Calculated properties

amorphous SiO2 with 4.1 OH/nm², band of the C-H stretch of CH bonded to two C and Ru (4 modes per cell) at the reacting site before the step O-H* + O-Ru(EtCp)* → (O)2Ru* + EtCpH (earlier: Ru(EtCp)(dmpd) binds at O-H and loses dmpd as Hdmpd; dmpd = 2,4-dimethylpentadienyl), computational cell 1.5 nm² in area by rev-vdW-DF2 (remark: one small patch, and a learned potential made the glass) => mean length of the stretching bonds 1.090 Å